At the DFT (r2SCAN) level, a Ga atom (bonded to 4 O; 2.42 Å from the defect) at interstitial H (charge +1; as a hydroxyl; nearest metals Ga at 2.4 Å, Ga at 2.4 Å, Ga at 3.0 Å, Ga at 3.1 Å and In at 3.4 Å) in amorphous oxide of In and Ga in the atomic ratio 1:2 (remark: not checked against measurements; a learned potential made the glass; without the cell's charged background, about 0.2 eV higher per unit of positive charge; with the core hole its sign may differ) shows an initial-state Ga 1s binding-energy shift (relative to its element's mean in the defect-free film) of 0.53 eV and an initial-state Ga 1s binding-energy shift (relative to the same atom without the defect) of 0.73 eV.
At the G0W0@ωB97X-D3(BJ)//ωB97X-D3(BJ) level, gaseous AlCpH2 (name: (cyclopentadienyl)dihydridoaluminium) (remark: not checked against measurements) shows a binding energy of occupied level 2 (counted from the highest, with levels of like energy grouped) of 9.7 eV, a binding energy of occupied level 3 (counted from the highest, with levels of like energy grouped) of 11.1 eV, a binding energy of occupied level 4 (counted from the highest, with levels of like energy grouped) of 12.1 eV, a binding energy of occupied level 5 (counted from the highest, with levels of like energy grouped) of 13.6 eV, a binding energy of occupied level 6 (counted from the highest, with levels of like energy grouped) of 14.3 eV and a binding energy of occupied level 7 (counted from the highest, with levels of like energy grouped) of 15.2 eV.
At the r2SCAN+rVV10 level, the reaction Al(CH3)2* + F* → Al vacancy + AlF(CH3)2(g) at a top Al atom (originally bonded to 6 F) on 6-coordinate surface site on α-AlF3(01-12) (lateral cell area of 1.92 nm²) (remark: not checked against measurements) shows a desorption energy of the etch product of 4.20 eV.
According to DFT-PBEsol, the band of the twist of CH2 bonded to C and N (the higher in wavenumber of 2 such; one mode per cell) at the reacting site before the step N-Hf(NH2)(NEtMe)2* + NH3 → N-Hf(NH2)2(NEtMe)* + HNEtMe (earlier: Hf(NEtMe)4 binds at N-H and loses NEtMe as HNEtMe, then NH3 replaces the grafted group's NEtMe with NH2, releasing HNEtMe) on (0001) surface of β-Si3N4 bearing 6.0 NH2 and 6.0 NH per square nanometer (lateral cell size 1.5 nm²) (remark: not checked against measurements; rough, from few k-points) has an infrared intensity (per cell, summed over both in-plane directions) of 1.6 km/mol.
At the harmonic transition-state theory on RPBE//rev-vdW-DF2 level, the splitting of surface-bound CH2 into surface-bound CH and H on the Al/Rh-terminated (110) face of RhAl already carrying 5.9 Al(CH3) adsorbates per square nanometer (simulation cell of 1.01 nm² in the surface plane) (remark: an adsorbed state may be short-lived; the surface itself rearranges; only an estimate, as no saddle converged) shows a log10 of the backward rate constant in s⁻¹ (300 °C, per site at unit coverages) of 5.0.
At the HSE06 on r2SCAN geometries level, a Zn atom (bonded to 4 O at 1.88 to 2.18 Å) in amorphous In-Zn oxide (In:Zn = 1:1) (defect-free, quenched sample 6) (remark: such values missed their lab check; a learned potential made the glass) shows a quadrupole coupling C_Q of ⁶⁷Zn of 34.9 MHz.
According to HSE06 ΔSCF, a Si atom (bonded to 3 Si at 2.32 to 2.36 Å and 1 Ge at 2.40 Å; 3.9 Å from the defect's centre; 6.3 Å into the Si0.75Ge0.25 from the interface) at a Ge vacancy (charge 0; 6.3 Å into the Si0.75Ge0.25 from the interface) in a stack of SiO2/Si0.75Ge0.25(001) stack with the Si0.75Ge0.25 coherently strained to silicon (remark: atoms' shifts narrowly missed their lab check; one small model of the interface; the alloy is an ordered stand-in; the frozen core made Si's shifts 12% too large in test molecules) has a core-level Si 2p binding-energy shift (relative to the same atom without the defect) of -0.23 eV.
At the RPBE on r2SCAN geometries level, Cd migration by the interstitial mechanism in ZrB2 [P6/mmm] (remark: not checked against measurements) shows an energy of the true interstitial above the lowest form, where it takes a host atom's site of 4.61 eV.
According to PBE0-D3(BJ), the gas-phase reaction HfCpH3 → HfCpH2 + H (remark: not checked against measurements) has a reaction entropy at 298 K and 1 bar of 117 J/(mol K).
At the rev-vdW-DF2//r2SCAN+rVV10 level, Sn(NMe2)4 adsorbed on a free monolayer of h-BN (not dissociated, surface concentration 0.74E14 cm-2) (remark: not checked against measurements) shows an adsorption energy (negative if bound) of -0.61 eV.
According to r2SCAN+rVV10, zincblende ZnS with 25% Cd cation substitution (σ = 0, single SQS configuration, Zn36Cd12S48) (remark: not checked against measurements) has an energy relative to the wurtzite phase of -2.0 meV per formula unit.
At the r2SCAN ΔSCF level, Nb_Hf-Mg_Hf in baddeleyite-type HfO2 (charge -1, atom: Mg with 7 O at 2.05 to 2.44 Å, part of the defect) (remark: such values missed their lab check, which had only other elements; the frozen core may make Mg's shifts 10 to 20% too large) shows a core-level Mg 2p binding-energy shift (relative to Mg on Hf's site at charge -2) of 0.38 eV, an initial-state part of the Mg 2p shift (relative to Mg on Hf's site at charge -2) of 0.38 eV and a final-state (screening) part of the Mg 2p shift (relative to Mg on Hf's site at charge -2) of 0.00 eV.
According to PBEsol on HSE06 geometries, B on Al's site next to interstitial N in wurtzite AlN [P63mc] (charge +2, spin 1/2, about Cs symmetry, nucleus: Al with 4 N at 1.85 to 1.90 Å, 2.6 Å from the atom with the most spin) (remark: the isotropic part lacks core polarization) has an isotropic ²⁷Al hyperfine coupling a of -3.22 MHz and an axial ²⁷Al hyperfine coupling b (A∥ = a + 2b) of 0.53 MHz.
At the hybrid DFT (HSE06) level, a vanadium dopant on a Mg site in MgAl2O4 spinel [Fd-3m] (chemical potentials referenced to the elemental phases) (remark: a hybrid suits this metal reservoir poorly; not checked against measurements) shows a formation energy with Fermi level at valence band top (charge -1) of 9.33 eV.
According to r2SCAN-D4//ωB97X-D3(BJ), the gas-phase dissociation NiH(dmamp) → Ni(dmamp) + H (dmamp: 1-dimethylamino-2-methyl-2-propoxo) (remark: not checked against measurements) has a bond dissociation energy at 0 K of 3.00 eV.
At the RPBE on r2SCAN geometries level, P on Pt's site at the top of the slip by 1/6[11-2] on (111) in Pt [Fm-3m] (remark: not checked against measurements; a lower structure may be missing) shows a segregation energy (on the site nearest the fault plane, negative if bound) of -0.284 eV.